{"formula": "β-Si₃N₄(0001) with a mixed termination of 6.0 NH and 6.0 F per nm²", "case": "etch step (*N)2(*NH)SiF + HCl(g) → (*N)(*NH)SiClF + *NH (HCl breaking the Si-N back bond (to *N)), cell area 1.50 nm²", "xc": "rev-vdW-DF2//r²SCAN+rVV10", "remark": "r2SCAN+rVV10 missed its lab check on barriers; a higher saddle may lie on the way; the saddle covers only a later part of the step; the saddle covers only part of the step", "E_a,rev [eV]": 0.02}